DFT results

Fr2MnBr5 [I4mm] by HSE06 -> computed bandgap 1.24 eV
Li₂VO(SO₄)₂ [I4cm] by HSE06 -> computed bandgap 4.71 eV
TlPbDyCl₆ [P-31c] by HSE06 (remark: 4f levels left out) -> computed bandgap 4.99 eV
BaMg₄Au [Pmma] by r2SCAN -> computed bandgap 0.00 eV
SrCoIn₆ [P4/mmm] by r2SCAN -> computed bandgap 0.00 eV
Na2InVF8 [Cmmm] by HSE06 -> computed bandgap 3.66 eV
C₄H₁₀CaN₂O₅ [P-1] by HSE06 -> computed bandgap 6.30 eV
FeRhPt₁₄ [Amm2] by r2SCAN -> computed bandgap 0.00 eV
Y₄PdSe₃ [Cmmm] by HSE06 -> computed bandgap 0.00 eV
Bi₂ScInO₆ [R3] by HSE06 -> computed bandgap 4.16 eV
ScGa₃N₄ [Cm] by GW (G0W0 from r2SCAN) -> computed bandgap 3.50 eV
Ca₂PbSnTe₄ [I4/mmm] by HSE06 -> computed bandgap 0.72 eV